Simulation summary

cleavage of the Sc–O bond by aqueous OH⁻ in the Sc(OH)2(H2O)-OSc(OH)2(H2O) cluster model of Sc2O3, microsolvated by 3 additional H2O, c(etchant) = 1 mol/L, bond hydrolysis
functional: ωB97M-V/SMD//B3LYP-D4
remark: this method missed its lab check; includes the metal's uptake of water; the metal may hold too few waters; forms with a further bridge, which can be much lower, were left out
electronic barrier to Sc–O bond scission measured from the separated reactants: -139.7 kJ/mol
electronic energy of the product complex relative to the isolated reactants: -150.4 kJ/mol

the aqueous cleavage of the Si-H bond of Si(OSiH3)(SiH3)2-H (a cluster model of silicon's native oxide) by acid hydrolysis with H3O⁺, 3 further explicit waters, etchant at 1 mol/L, direct path with no adduct
functional: ωB97M-V/SMD//B3LYP-D4
remark: this method missed its lab check; a structure keeps a stray imaginary mode; probably too high, as the hydronium must stay beside the bond
electronic energy of the transition state in which Si-O forms, Si-H breaks and 3 H are transferred, measured from the separated reactants: 70.3 kJ/mol

Si-Br hydrolysis of Si(SiH3)3-Br by H2O (halogen-etched Si cluster model, aqueous), without additional explicit water molecules, etchant 1 mol L⁻¹, direct path (no adduct)
functional: ωB97M-V/SMD//B3LYP-D4
remark: this method missed its lab check; no saddle was found, so a constrained structure stands in for it
electronic energy of the transition state relative to the separated reactants (Si-O forms and Si-Br breaks): 70.2 kJ/mol

aqueous oxidation of the Ge-H bond of Ge(GeH3)3-H (a cluster model of germanium) by H2O2 with F⁻, one-step oxidation by 1 molar preassociated etchant with 3 added explicit waters
functional: ωB97M-V/SMD//B3LYP-D4
remark: this method missed its lab check; probably too high, as this functional overestimates saddles with a long O-O bond
electronic energy of the transition state relative to the separated reactants (Ge-O forms, H-O forms, Ge-H breaks, O-O breaks and H transfer): 117.8 kJ/mol

oxidation of the Si-H bond in the SiGe cluster model Si(GeH3)(SiH3)2-H by aqueous peracetic acid, extra explicit H2O: 3, etchant: 1 mol/L, mechanism: one-step oxidation
functional: ωB97M-V/SMD//B3LYP-D4
remark: this method missed its lab check
electronic energy of the transition state relative to the separated reactants (Si-O forms, H-O forms, Si-H breaks, O-O breaks and H transfer): 89.9 kJ/mol

water-phase oxidation of Ge-H in the SiGe model cluster Ge(SiH3)3-H by peroxyacetic acid with HF, one-step oxidation by 1 molar preassociated etchant with 3 added explicit waters
functional: ωB97M-V/SMD//B3LYP-D4
remark: this method missed its lab check; probably too high, as this functional overestimates saddles with a long O-O bond
electronic energy of the transition state relative to the separated reactants (Ge-O forms, H-O forms, Ge-H breaks and O-O breaks): 82.2 kJ/mol